Simulation summary

At the vdW-DF-C09 level, orthorhombic ordered Nb₃In₀.₂₅Al₀.₇₅ (Pmmm, No. 47) (uniaxial strain ε = -1.5% along [010]) shows a N(E) within ~0.4 eV of EF of 1.230 states/eV per atom.
At the r²SCAN level, monoclinic AsIn₃PSb (Pm, No. 6) (biaxially strained by -2% in the (001) plane) shows a strain energy of 8.914 meV per atom and a mean biaxial stress (tension positive) of -2.452 GPa.
According to TASK, rhombohedral MgO₆V₂Zr (R3, No. 146) (ferromagnetic configuration) has a magnetic moment of 0.4 μB per atom.
At the mBEEF level, monoclinic As₂BaHfO₈ (C2/m, No. 12) (remark: doubtful) shows a CBM effective mass of 0.90 m0.
At the HSE06 level, orthorhombic In₂S₄Sn (Cmcm, No. 63) shows a computed smallest direct gap of 1.406 eV.
At the HSE12 level, tetragonal LaN₂Zr (P4/mmm, No. 123) shows a N(E) within ~0.2 eV of EF of 0.195 states/eV per atom and a mean carrier speed at the Fermi energy of 10.17 10⁵ m/s.
According to PET-MAD-S 1.6 (machine-learned potential), rhombohedral C₄HfWZr₂ (R3̄m, No. 166) has a ΔEf of -0.8 eV per atom.
According to r²SCAN, rhombohedral CGaTi₂ (R3m, No. 160) (uniaxial strain ε = -1% along [11̄00]) has a ⟨ε⊥⟩ of 0.184 %.